Computed values

Within r²SCAN+rVV10, the etch step HF(g) → F (on 3 Zn) + H (on 1 O), with the surface's O-Zn parted (HF splitting its H-F bond, starting over Zn and O) on fluorinated wurtzite ZnO(10-10), with 11.9 F per nm² (1.34 nm² cell) (remark: the surface is metastable, as it has a lower form; charges from the smooth valence density) is found to have a q_Bader summed over the atoms from the gas (adsorbed product state) of -0.14 e.
The etch step SF6(g) → F (on 1 Si) + SF5 (on 1 N and 1 Si) (SF6 breaking its S-F bond) on bare β-Si3N4(0001) (1.50 nm² cell) was studied in r²SCAN+rVV10 (remark: the surface is metastable, as it has a lower form; charges from the smooth valence density), where its total Bader charge of the atoms that came from the gas (after the step, with any gaseous product gone) equals -0.75 e.
The etch step (*O)3SiF + Cl2(g) → (*O)2SiClF + *OCl (Cl2 breaking the Si-O back bond) on amorphous SiO2 with 4.1 OH per nm² (at the Si that starts bonded to F at 1.59, O at 1.60, O at 1.63 and O at 1.63 Å, whose 1.63 Å bond breaks, 1.45 nm² cell) was studied in r²SCAN+rVV10 (remark: one patch of a glass that a learned potential made; one site of one small amorphous model; the reference surface relaxed to a lower form; the surface is metastable, as it has a lower form; charges from the smooth valence density), where its q_Bader summed over the atoms from the gas (adsorbed product state) equals -0.52 e.
The etch step F2(g) → 2 F (each on 1 Ga) (F2 breaking its F-F bond) on bare GaN(10-10) slab (lateral cell size: 0.99 nm²) was studied in r²SCAN+rVV10 (remark: charges from the smooth valence density), where its q_Bader summed over the atoms from the gas (adsorbed product state) equals -1.45 e.